Simulation summary

crystal & symmetry & functional & remark & Drude plasma energy (in the basal plane) [eV] & Drude plasma energy (along c) [eV] & resistivity times mean free path, ρλ (mean over directions) [10⁻¹⁶ Ω m²] & resistivity times mean free path, ρλ (in the basal plane) [10⁻¹⁶ Ω m²] & resistivity times mean free path, ρλ (along c) [10⁻¹⁶ Ω m²] & Poisson's ratio (Hill average) \\
\hline
PdNi & P$\bar{3}$m1, trigonal & DFT (PBE) & - & 5.760 & 5.305 & 6.070 & 5.593 & 7.317 & 0.368 \\
TiCrCN & P4/mmm, tetragonal & DFT (PBE) & not the ground state & 3.827 & 5.688 & 9.954 & 16.04 & 5.660 & 0.212 \\